Calculated properties

Ni$_{2}$BeAl [Fm$\bar{3}$m] by r2SCAN -> heat of formation -0.51 eV/atom
Sr$_{2}$GdSbO$_{6}$ [P2$_{1}$/c] by r2SCAN -> heat of formation -2.89 eV/atom
Cs$_{2}$Fe$_{3}$As$_{4}$ [Ibam] by r2SCAN -> heat of formation -0.31 eV/atom
GdRu$_{3}$Si$_{2}$ [P6/mmm] by PBE -> heat of formation -0.64 eV/atom
MoP [P$\bar{6}$m2] by PBE -> heat of formation -0.69 eV/atom
K$_{6}$O(CO$_{3}$)$_{2}$ [R$\bar{3}$] by r2SCAN -> heat of formation -1.72 eV/atom
K$_{2}$ReI$_{2}$Cl$_{4}$ [I4/mmm] by r2SCAN+rVV10 -> heat of formation -1.32 eV/atom
TiMoF$_{6}$ [P2$_{1}$/c] by r2SCAN -> heat of formation -3.12 eV/atom